First-principles data

[r2SCAN] TaNb2P3 [Fdd2, #43]: a = 4.713 Å, b = 14.14 Å, c-axis lattice parameter = 11.43 Å
[PBEsol] SnGeSeTe [R3m]: a = 4.174 Å, c-axis lattice parameter = 20.85 Å, ρ_calc = 6.301 g/cm^3, average nearest-neighbor distance ⟨d_NN⟩ = 2.852 Å, minimum nearest-neighbour distance = 2.851 Å
[PBEsol] Zr2Ti2Si3Ge [P1]: a = 3.677 Å, b = 5.170 Å, c-axis lattice parameter = 7.281 Å
[PBEsol] Zn3STe2 [P3m1, #156], Bi substitutional on Te (site 2 of 2), 25% Bi-doped: a = 4.087 Å, c-axis lattice parameter = 10.37 Å, ⟨d⟩ from the doped site to its 4 NNs = 2.707 Å, atomic volume change ΔΩ/Ω_0 = 0.783 %
[PBE] A15 Nb3Ge, As substitutional on Ge, 1/8 substitution: a = 5.156 Å, ⟨d⟩ from the doped site to its 12 NNs = 2.877 Å, atomic volume change ΔΩ/Ω_0 = -0.133 %
[PBE] Y3Ag2 [P4/mbm, #127]: a = 8.341 Å, c-axis lattice parameter = 3.765 Å, ρ_calc = 6.117 g/cm^3, average nearest-neighbor distance ⟨d_NN⟩ = 3.088 Å, minimum nearest-neighbour distance = 2.998 Å
[PBEsol] In3GaP4 [Amm2, #38], Se substitutional on P (next to 2 Ga and 2 In), (001)-oriented, in-plane biaxial strain of +2.25%, 1 of 16 sites doped: a = 4.170 Å, b = 8.345 Å, c-axis lattice parameter = 11.39 Å, ⟨d⟩ from the doped site to its 4 NNs = 2.686 Å, atomic volume change ΔΩ/Ω_0 = 1.129 %
[PBE] C15 Au2Na: a = 7.936 Å; vs experimental value: a = 7.814 Å (MgCu2 type)
[PBE] HfZrTi2Si4 [Pm, #6]: a = 5.162 Å, b = 3.718 Å, c-axis lattice parameter = 6.781 Å, lattice angle β of the conventional cell = 91.06 °
[PBEsol] B2CSe, sheet: a = 2.944 Å, average nearest-neighbor distance ⟨d_NN⟩ = 1.739 Å, thickness between the outermost atoms = 2.826 Å, mean bond length at the Se site for 3-fold coordination = 2.003 Å
[PBEsol] HfNF [F-43m], Zr substituting for Hf, 1 in 16: a = 5.128 Å, ⟨d⟩ from the doped site to its 8 NNs = 2.229 Å, atomic volume change ΔΩ/Ω_0 = 0.089 %
[PBEsol] Fe2Co4Ni, film with its surfaces parallel to the (100) planes, with a thickness of about 10 Å, orientation given in the ordered crystal's own axes: a = 2.483 Å, b = 6.046 Å, average nearest-neighbor distance ⟨d_NN⟩ = 2.411 Å, thickness between the outermost atoms = 9.038 Å
[PBEsol] HfTaMoSi6 [P2, #3]: a = 4.746 Å, b = 6.573 Å, c-axis lattice parameter = 4.772 Å
[PBEsol] RuNbO4 [Cmmm, #65]: a = 6.485 Å, b = 6.587 Å, c-axis lattice parameter = 3.085 Å, ρ_calc = 6.501 g/cm^3, average nearest-neighbor distance ⟨d_NN⟩ = 1.994 Å, minimum nearest-neighbour distance = 1.988 Å
[PBEsol] WMoSi4 [Cmmm, #65]: a = 4.526 Å, b = 7.829 Å, c-axis lattice parameter = 4.526 Å, ρ_calc = 8.120 g/cm^3, average nearest-neighbor distance ⟨d_NN⟩ = 2.594 Å, minimum nearest-neighbour distance = 2.585 Å
[PBE] Mg3Zn2O5 [R-3m]: a = 3.033 Å, c-axis lattice parameter = 36.98 Å, ρ_calc = 4.796 g/cm^3, average nearest-neighbor distance ⟨d_NN⟩ = 2.131 Å, mean bond length at the Zn site for 6-fold coordination = 2.165 Å
[PBEsol] SnSi3C2Ge2 [Pmm2, #25]: a = 3.161 Å, b = 3.800 Å, c-axis lattice parameter = 10.84 Å
[PBE] W3Mo2Si10 [Fmmm, #69]: a = 4.561 Å, b = 7.869 Å, c-axis lattice parameter = 22.80 Å, ρ_calc = 8.311 g/cm^3, average nearest-neighbor distance ⟨d_NN⟩ = 2.607 Å, minimum nearest-neighbour distance = 2.597 Å
[PBE] BiSbTe3, 2D slab: a = 4.368 Å, b = 7.583 Å, thickness between the outermost atoms = 7.505 Å
[PBE] GaAlO3 [R3c], Hg substituting for Ga, 1 in 8: a = 4.987 Å, c-axis lattice parameter = 13.42 Å, ⟨d⟩ from the doped site to its 6 NNs = 2.269 Å, atomic volume change ΔΩ/Ω_0 = 2.624 %
[PBEsol] YAu4Ag [F-43m], In substituting for Au, 1 in 16: a = 7.715 Å, ⟨d⟩ from the doped site to its 6 NNs = 2.716 Å, atomic volume change ΔΩ/Ω_0 = 0.928 %
[PBE] ScAlTa2O8 [Imm2, #44]: a = 6.655 Å, b = 6.683 Å, c-axis lattice parameter = 6.143 Å
[r2SCAN] wurtzite SiC, As substitutional on C, 1/18 substitution: a = 3.123 Å, c-axis lattice parameter = 5.104 Å, ⟨d⟩ from the doped site to its 4 NNs = 2.217 Å, atomic volume change ΔΩ/Ω_0 = 4.365 %
[PBE] BiRuO3 [R3c], Ge substituting for Bi, 1 in 6: a = 5.729 Å, c-axis lattice parameter = 13.03 Å, ⟨d⟩ from the doped site to its 6 NNs = 2.264 Å, atomic volume change ΔΩ/Ω_0 = -0.037 %
[PBE+D3(BJ)] ZrBr3 [P63/mcm], Ti substituting for Zr, 1 in 6: a = 6.707 Å, c-axis lattice parameter = 6.162 Å, ⟨d⟩ from the doped site to its 6 NNs = 2.620 Å, atomic volume change ΔΩ/Ω_0 = -0.952 %
[PBE] YTaO4 [P21]: a = 5.192 Å, b = 5.211 Å, c-axis lattice parameter = 5.418 Å, ρ_calc = 7.634 g/cm^3, average nearest-neighbor distance ⟨d_NN⟩ = 2.038 Å, lattice angle β of the conventional cell = 97.82 °; vs experimental value: YTaO4 (phase not stated): density 7.5 g/cm³ (Nb-activated phosphor)
[LDA] HfTi3O8 [Pm, #6]: a = 5.978 Å, b = 3.750 Å, c-axis lattice parameter = 9.098 Å
[PBEsol] Hg2STe [R3m, #160]: a = 4.384 Å, c-axis lattice parameter = 21.58 Å
[PBE+D3(BJ)] SnPtSe4 [P-3m1, #164], Bi substitutional on Se (next to 3 Sn), 1/16 substitution: a = 3.839 Å, c-axis lattice parameter = 10.69 Å, ⟨d⟩ from the doped site to its 3 NNs = 2.985 Å, atomic volume change ΔΩ/Ω_0 = 0.928 %
[r2SCAN] In2GaN3 [P3m1], Sn substituting for In (site 1 of 2), 1 in 8: a = 3.429 Å, c-axis lattice parameter = 8.440 Å, ⟨d⟩ from the doped site to its 4 NNs = 2.091 Å, atomic volume change ΔΩ/Ω_0 = 0.643 %
[PBEsol] MgZnO2 [R-3m, #166], In substitutional on Mg, 1/7 substitution: a = 3.054 Å, c-axis lattice parameter = 14.82 Å, ⟨d⟩ from the doped site to its 6 NNs = 2.216 Å, atomic volume change ΔΩ/Ω_0 = 4.607 %
[PBEsol] In2Ga2GeO8 [P1, #1]: a = 3.141 Å, b = 6.548 Å, c-axis lattice parameter = 8.122 Å